DFT results

According to r2SCAN meta-GGA, a (10-10)-oriented Ca2Pd6Sb3 surface (space group P-62m, #189) (13.2 Å thick layer) has a surface energy per unit area of 0.68 J/m^2.

At the DFT (PBEsol) level, a (100)-oriented Ag2Sn surface (space group I4/mmm, #139) (5.5 Å thick layer) shows a surface energy per unit area of 0.80 J/m^2.

At the r2SCAN meta-GGA level, a (100)-oriented anti-K2NiF4-type K4OBr2 surface (7.7 Å thick layer) shows a surface energy per unit area of 0.22 J/m^2.

At the DFT (PBEsol) level, a (001)-oriented CdAs2 surface (space group P2_1/c, #14) (8.2 Å thick layer) shows a surface energy per unit area of 0.43 J/m^2.

At the HSE12 level, the (10-10) surface of Mg2Ge (space group P-62m) (18.5 Å film) (remark: doubtful: it includes the strain energy of another functional's geometry) shows a surface energy per unit area of 0.90 J/m^2.

According to HISS, a (101)-oriented HfTa2Al2 surface (space group P4/mbm, #127) (10.8 Å thick layer) (remark: doubtful: it includes the strain energy of another functional's geometry) has a surface energy per unit area of 2.62 J/m^2.

At the HISS level, a (110)-oriented Mo2RhNi surface (space group Pmmm, #47) (8.8 Å thick layer) (remark: doubtful: it includes the strain energy of another functional's geometry) shows a surface energy per unit area of 2.82 J/m^2.

At the r2SCAN+rVV10 level, a (010)-oriented MnSbS2Cl surface (space group Pnma, #62) (3.8 Å thick layer) (remark: not the ground state; doubtful: it includes the strain energy of another functional's geometry) shows a surface energy per unit area of 0.37 J/m^2.

At the DFT (PBEsol) level, a (100)-oriented Mg2ZrRh surface (space group I4/mmm, #139) (10.7 Å thick layer) shows a surface energy per unit area of 1.32 J/m^2.

At the HSE06 hybrid DFT level, a (10-10)-oriented CoNi2Zn surface (space group R-3m, #166) (5.1 Å thick layer) (remark: doubtful: it includes the strain energy of another functional's geometry) shows a surface energy per unit area of 1.37 J/m^2.

According to DFT (PBEsol), a (110)-oriented CrAl surface (space group Imma, #74) (11.0 Å thick layer) (remark: doubtful) has a surface energy per unit area of 2.54 J/m^2.

According to r2SCAN meta-GGA, the (110) surface of Nb3In (space group P4/mmm) (9.6 Å film) has a surface energy per unit area of 1.89 J/m^2.

According to r2SCAN meta-GGA, the (11-20) surface of YNi4GaAl2 (space group R-3m) (6.0 Å film) has a surface energy per unit area of 1.71 J/m^2.

According to HSEsol, a (100)-oriented BaScSi surface (space group P4/nmm, #129) (7.2 Å thick layer) (remark: doubtful: it includes the strain energy of another functional's geometry) has a surface energy per unit area of 0.93 J/m^2.

At the r2SCAN+rVV10 level, the (100) surface of CoNbGe2 (space group P4/nmm) (12.9 Å film) shows a surface energy per unit area of 2.21 J/m^2.

According to r2SCAN meta-GGA, a (100)-oriented AuCuZn2 surface (space group Pmmn, #59) (8.8 Å thick layer) has a surface energy per unit area of 1.01 J/m^2.